Computed values

Formula  Symmetry  System  Method  Remark  Result
GeBiSbTe4  R3m  -  LDA  without LO-TO splitting  highest phonon wavenumber at q = 0 (without LO–TO splitting) 177 cm-1
AlInN2  P3m1  on the lattice of GaAlN2  LDA  -  average nearest-neighbour interatomic distance 1.861 Å; mean distance between the indium site and the 4 closest atoms 1.990 Å
V2Ag2MgF14  C2/m  -  PBE+U  -  volume per atom 13.6 A^3/atom
PdTa2S6  -  freestanding sheet, +3.2% biaxial strain in its plane  GGA-PBE  -  VBM depth below vacuum 5.72 eV